DFT (r2SCAN) predicts that antimony-121 Mössbauer spectra of Sr2Cu4Sb3As (P-4m2) has a mean IS (vs. InSb) of 0.95 mm/s.

r2SCAN+rVV10 predicts that antimony-121 Mössbauer spectra of La3Sb2S (Fddd) has a mean IS (vs. InSb) of 1.09 mm/s.

DFT (r2SCAN) predicts that the 121Sb Mössbauer spectrum of La2Ni4PdSb3 (P-4m2) has a mean IS (vs. InSb) of 2.06 mm/s.

r2SCAN+rVV10 predicts that antimony-121 Mössbauer spectra of Ba2NiCuSb2 (P-6m2) has a mean IS (vs. InSb) of 1.63 mm/s.

DFT (r2SCAN) predicts that antimony-121 Mössbauer spectra of CrPd15Sb4 (P4/mmm) has a mean IS (vs. InSb) of 0.58 mm/s.

r2SCAN+rVV10 predicts that antimony-121 Mössbauer spectra of InSb2Se (P21/m) has a mean IS (vs. InSb) of -2.49 mm/s.

DFT (r2SCAN) gives antimony-121 Mössbauer spectra of Zr2CoRhSb2 (Pm) a mean IS (vs. InSb) of 2.65 mm/s.

DFT (r2SCAN) predicts that antimony-121 Mössbauer spectra of Ca6Ga2Sb (Immm) has a mean IS (vs. InSb) of 0.68 mm/s.

r2SCAN+rVV10 predicts that antimony-121 Mössbauer spectra of Th4Sb2AsP (P2/m) has a mean IS (vs. InSb) of 1.38 mm/s.

DFT (r2SCAN) predicts that antimony-121 Mössbauer spectra of Pb4VSb3O13 (Cm) has a mean IS (vs. InSb) of 7.82 mm/s.

r2SCAN+rVV10 predicts that antimony-121 Mössbauer spectra of Sr2Sb3 (P21/c) has a mean IS (vs. InSb) of -0.66 mm/s.

r2SCAN+rVV10 gives the 121Sb Mössbauer spectrum of Sr6Sb3P (P21/c) a mean IS (vs. InSb) of 1.19 mm/s.

r2SCAN+rVV10 predicts that antimony-121 Mössbauer spectra of SrRuSb2 (P4/nmm) has a mean IS (vs. InSb) of 0.04 mm/s.

r2SCAN+rVV10 gives antimony-121 Mössbauer spectra of CaY4Sb5 (Immm) a mean IS (vs. InSb) of 1.19 mm/s.

r2SCAN+rVV10 gives antimony-121 Mössbauer spectra of ordered Sr2.5Ca2.5Sb3 (Amm2) a mean IS (vs. InSb) of 1.33 mm/s.

DFT (r2SCAN) gives antimony-121 Mössbauer spectra of Bi3SbO7 (P-1) a mean IS (vs. InSb) of 8.00 mm/s.